Calculated properties

Calculations on the reaction Si-H* + SiMe3(NHSiMe3) → Si-NHSiMe3* + SiHMe3 (ligand's swap with surface hydrogen) on 2×1-reconstructed Si(100) surface with each dimer atom capped by a single hydrogen atom (1.18 nm² supercell) with r²SCAN+rVV10 (remark: so low a frequency is only rough) yield a lower bound on the imaginary frequency of the transition state of 127 cm^-1.

With r²SCAN+rVV10, we obtain for the reaction O-H* + O-B(NMe2)2* → (O)2B(NMe2)* + HNMe2 (later ligand exchange; following O-H* + B(NMe2)3 → O-B(NMe2)2* + HNMe2; the grafted B is bonded to one O of the surface) on OH-terminated amorphous SiO2 (4.1 OH nm⁻²) (1.45 nm² supercell) (remark: one patch of a glass that a learned potential made; so low a frequency is only rough) a lower bound on the imaginary frequency of the transition state of 112 cm^-1.